{"compound": "vanadium niobium oxide (VNbO₄)", "space_group": "Pmma", "system": "neutral native vanadium interstitial, 24-atom cell", "method": "PBEsol", "density of states within about 0.4 eV of the Fermi energy [states/eV per atom]": 0.515, "spin polarization ratio near the Fermi energy [%]": 48.62, "total spin magnetic moment of the cell [μ_B]": 8.995, "largest single-site spin moment (m_max) [μ_B]": 2.263}
{"compound": "rubidium nickel oxide (Rb₄NiO₄)", "space_group": "C2/m", "system": "Vac(Rb) (q = 0) center (6-fold site), 36-atom cell", "method": "HSE06", "density of states within about 0.4 eV of the Fermi energy [states/eV per atom]": 0.191, "spin polarization ratio near the Fermi energy [%]": -77.70, "total spin magnetic moment of the cell [μ_B]": 9, "largest single-site spin moment (m_max) [μ_B]": 1.168}
{"compound": "Hf₄Cu₄Ge₂Si₂BiSb₃", "space_group": "Fmm2", "method": "r²SCAN", "density of states within about 0.4 eV of the Fermi energy [states/eV per atom]": 0.233, "mixing energy relative to Hf₂Cu₂GeSiSb₂ and Hf₂Cu₂GeSiBi₂ in the P-4m2 structure [meV per atom]": 2.040}
{"compound": "Fe₆Pd₈CoNi intermetallic", "space_group": "Cmmm", "method": "EAM (force field)", "transverse sound velocity vt of the polycrystalline aggregate [km/s]": 2.320, "Debye temperature from elastic constants [K]": 328.1}
{"compound": "magnesium silver oxide (MgAgO₂)", "space_group": "Cmmm", "method": "r²SCAN", "volume per atom [Å3/atom]": 12}
{"compound": "Ge2SnF8", "space_group": "C2/m", "system": "sheet, 3 layers", "method": "r2SCAN+rVV10+SOC", "cleaving energy [J/m2]": 0.2}
{"compound": "ordered PbSnTe₀.₅S₁.₅", "space_group": "P4/mmm", "method": "SevenNet-0 (machine-learned potential)", "bulk modulus [GPa]": 47}
{"compound": "Sn₅Ge₈C", "space_group": "Cm", "method": "AM05", "computed energy separation between the highest filled and lowest empty states [eV]": 0.000}
{"compound": "chromium boride (CrB)", "space_group": "Cmcm", "system": "(100)-oriented surface, 5.8 Å film", "method": "HISS", "remark": "doubtful: it includes the strain energy of another functional's geometry", "surface energy γ [J/m2]": 4.5}
{"compound": "AlIn₆P₆Sb", "space_group": "R3m", "system": "Al(P) (q = 0) center (site 5 of 6), 42-atom cell", "method": "MS-PBEl", "remark": "doubtful: the moment doesn't fit the electron count, so bands are partly filled on this k-mesh", "computed energy separation between the highest filled and lowest empty states [eV]": 0.000}
{"compound": "Rb₂IBrF₂", "space_group": "Cmcm", "method": "PBEsol", "enthalpy of formation [eV atom⁻¹]": -1.9}
{"compound": "Zr2Al2Si2C5", "space_group": "R-3m", "system": "O substituting for C (4-fold site), 1 in 15", "method": "MACE-MPA-0 (machine-learned potential)", "substitutional energy [eV]": -3.5}
{"compound": "Zr₂N₂AtI", "space_group": "C2/c", "method": "r2SCAN+D3(BJ)", "electron effective mass m* [mₑ]": 0.44}
{"compound": "L12 MnNi3", "space_group": "Pm-3m", "system": "Sn substituting for Ni, 1 in 24", "method": "PBEsol", "remark": "doubtful", "total spin magnetic moment of the cell [μ_B]": 36.62}
{"compound": "Pt₂TiS₅Se", "space_group": "P3m1", "method": "rVV10", "density of states within about 0.4 eV of the Fermi energy [states/eV per atom]": 0.207}
{"compound": "magnesium copper selenide (MgCu₂Se₂)", "space_group": "R-3m", "system": "(11-20)-oriented surface, 3.9 Å film", "method": "HSE06", "computed band gap [eV]": 2.4}
{"compound": "vanadium molybdenum boride (V₂MoB₆)", "space_group": "P6/mmm", "system": "Va(Mo) (q = 0) center, 54-atom cell", "method": "r²SCAN", "density of states within about 0.4 eV of the Fermi energy [states/eV per atom]": 0.381}
{"compound": "CuRhSiS4", "space_group": "Imma", "system": "neutral Si interstitial, 56-atom cell, from the pure elements", "method": "BLYP", "formation energy E_f [eV]": 2.8}
{"compound": "titanium niobium carbide (TiNb₂C)", "space_group": "P6₃/mmc", "system": "(10-10)-oriented surface, 10.6 Å film", "method": "r²SCAN", "mean distance to the closest neighbouring atom [Å]": 2.306, "slab thickness between the outermost nuclei [Å]": 9.309, "shortest nearest-neighbor distance [Å]": 2.111}
{"compound": "ordered Hf₁.₅Zr₀.₅NbN₃", "space_group": "P-6m2", "system": "Vac(N) (q = 0) center (next to 3 Hf and 3 Nb), 48-atom cell, from the pure elements", "method": "PET-MAD-S 1.6 (machine-learned potential)", "formation energy E_f [eV]": 2.9}
{"compound": "yttrium molybdenum oxide (Y₆MoO₁₂)", "space_group": "R-3", "system": "Ti(Y) center, 1 in 12", "method": "HSE06", "remark": "doubtful: differences from other cells or methods may come from unequal k-meshes, smearings or other settings", "largest single-site spin moment (m_max) [μ_B]": 0.577}
{"compound": "barium platinum aluminum phosphide (Ba₂Pt₆AlP)", "space_group": "R-3m", "system": "(11-20)-oriented surface, 13.1 Å film", "method": "SOGGA", "remark": "doubtful: it includes the strain energy of another functional's geometry", "surface energy γ [J/m2]": 1.2}
{"compound": "yttrium scandium indium nitride (Y₃Sc₃In₂N₈)", "space_group": "Pm", "system": "Yᵢ (q = 0) center, 32-atom cell, from the pure elements", "method": "r²SCAN", "remark": "doubtful", "formation energy E_f [eV]": 8.5}
{"compound": "Zr₅CSb₃", "space_group": "P6₃/mcm", "system": "Vac(Zr) (q = 0) center (17-fold site), 36-atom cell, from the pure elements", "method": "LDA", "remark": "doubtful: it includes the strain energy of another functional's geometry", "formation energy E_f [eV]": 3.0}
{"compound": "Mo₂AsS₂", "space_group": "P2₁/m", "system": "(010)-oriented surface, 6.3 Å film", "method": "HSE06", "electron work function [eV]": 4.9}
{"compound": "NbAuAl", "space_group": "P-6m2", "system": "(11-20) surface, 10.9 Å film", "method": "HSE12s", "remark": "doubtful: the smearing may have much effect on the result", "electron work function [eV]": 4.7}
{"compound": "HfZr2Se6", "space_group": "P-31m", "system": "Ti substituting for Zr, 1 in 6", "method": "PBE0", "computed largest Eg near the Fermi energy [eV]": 1.581, "computed energy separation between the highest filled and lowest empty states [eV]": 1.581}
{"compound": "Ba5V5O14", "space_group": "P-3m1", "system": "Zr substituting for V (site 2 of 3), 1 in 5", "method": "HSE06", "remark": "doubtful", "total spin magnetic moment of the cell [μ_B]": 4, "largest single-site spin moment (m_max) [μ_B]": 2.309}
{"compound": "NbRu₂In intermetallic", "space_group": "Fm-3m", "method": "PBEsol", "volume per atom [Å3/atom]": 16}
{"compound": "strontium yttrium tantalum oxide (Sr₂YTaO₆)", "space_group": "P2₁/c", "system": "(010)-oriented surface, 8.8 Å film", "method": "r²SCAN", "surface energy γ [J/m2]": 1.3}
{"compound": "yttrium lutetium oxide (YLuO₃)", "space_group": "R-3", "system": "(0001)-oriented surface, 14.9 Å film", "method": "MACE-MPA-0 (machine-learned potential)", "surface energy γ [J/m2]": 1.4}
{"compound": "RhAsS", "space_group": "P2₁3", "system": "(001)-oriented surface, 5.8 Å film", "method": "HSE06", "computed minimum direct band gap [eV]": 0.977}